Calculated properties

According to r²SCAN, monoclinic Ge1 Hf2 O6 (space group C2/c) has a density ρ of 8.95 g/cm³ and a cohesive energy (E_coh) of 6.86 eV atom⁻¹.
At the GGA-PBEsol level, orthorhombic Dy1 La1 O3 (space group Pnma) shows a density ρ of 7.75 g/cm³ and an E_hull (compound itself excluded from the hull) of 28 meV/atom.
According to r²SCAN, tetragonal Bi1 I1 Mg4 Se2 (space group I-4) has a density ρ of 3.93 g/cm³, an E_hull (compound itself excluded from the hull) of 91 meV/atom and a cohesive energy (E_coh) of 2.91 eV atom⁻¹.
At the r²SCAN level, tetragonal Hf1 Ni4 Si2 (space group P4₂/mnm) shows a density ρ of 9.03 g/cm³, an E_hull (compound itself excluded from the hull) of 73 meV/atom, a cohesive energy (E_coh) of 5.54 eV atom⁻¹ and a DOS at EF of 0.63 per eV per atom.
According to HSE, triclinic Cd21 Ni1 Se22 (space group P-1) has a density ρ of 6.68 g/cm³ and an E_hull (compound itself excluded from the hull) of 163 meV/atom.
At the r²SCAN+U level, V3(PO4)2 (space group Cmc21) shows a density ρ of 3.76 g/cm³ and an E_hull (compound itself excluded from the hull) of 55 meV/atom.
According to r²SCAN, rhombohedral Be1 N2 W1 (space group R3m) has a density ρ of 10.34 g/cm³, an E_hull (compound itself excluded from the hull) of -89 meV/atom and a cohesive energy (E_coh) of 6.25 eV atom⁻¹.
According to r²SCAN+rVV10, triclinic Cl24 H88 O40 Sn3 Xe1 (space group P-1) has a density ρ of 1.97 g/cm³, an E_hull (compound itself excluded from the hull) of 24 meV/atom and a cohesive energy (E_coh) of 3.35 eV atom⁻¹.
At the r²SCAN level, Pd11Ag24Bi (space group Cm) shows a density ρ of 10.95 g/cm³, an E_hull (compound itself excluded from the hull) of 34 meV/atom, a cohesive energy (E_coh) of 3.29 eV atom⁻¹ and a DOS at EF of 0.27 per eV per atom.
At the r²SCAN level, rhombohedral Li2 Na2 S5 Zn3 (space group R3m) shows a density ρ of 3.13 g/cm³, an E_hull (compound itself excluded from the hull) of 11 meV/atom and a cohesive energy (E_coh) of 3.24 eV atom⁻¹.
At the r²SCAN level, monoclinic C10 Hf5 Nb3 Sc2 (space group P2₁/m) shows a density ρ of 9.51 g/cm³, an E_hull (compound itself excluded from the hull) of -3 meV/atom, a cohesive energy (E_coh) of 7.68 eV atom⁻¹ and a DOS at EF of 0.15 per eV per atom.
At the r²SCAN level, monoclinic Cu3 P1 S2 Se2 (space group C2) shows a density ρ of 4.92 g/cm³, an E_hull (compound itself excluded from the hull) of 15 meV/atom and a cohesive energy (E_coh) of 3.53 eV atom⁻¹.